* Pt3Ag2Cu (space group P-3m1): DFT-PBEsol (remark: without LO-TO splitting) ω_max(Γ) 246 cm^-1